Computed values

[r²SCAN] cubic ordered W0.875Mo0.125 in Im-3m: Tc with μ* = 0.10 = 0.00 K, Tc with μ* = 0.16 = 0.00 K
[r²SCAN] tetragonal Sr2PdAu3Al4 in P-4m2: Tc with μ* = 0.10 = 0.98 K, Tc with μ* = 0.16 = 0.27 K
[r²SCAN] Rh2Zn11 in I-43m: Tc with μ* = 0.10 = 0.59 K, Tc with μ* = 0.16 = 0.00 K
[PBEsol with spin–orbit coupling] tetragonal Hf3Te2 in I4/mmm: Tc with μ* = 0.10 = 0.28 K, Tc with μ* = 0.16 = 0.00 K
[PBEsol with spin–orbit coupling] tetragonal TiIrPtZn in I-4m2: Tc with μ* = 0.10 = 0.00 K, Tc with μ* = 0.16 = 0.00 K
[r²SCAN] Heusler Ni2TiGa: Tc with μ* = 0.10 = 6.1 K, Tc with μ* = 0.16 = 3.6 K
[r²SCAN] YNi3Al9 in R32: Tc with μ* = 0.10 = 0.00 K, Tc with μ* = 0.16 = 0.00 K
[r²SCAN] Ag9ZnIn2 in P4/mmm: Tc with μ* = 0.10 = 0.13 K, Tc with μ* = 0.16 = 0.00 K